Calculated properties

crystal	symmetry	method	energy of formation [eV per atom]
Ni2MgSn	Fm-3m	PBEsol	-0.3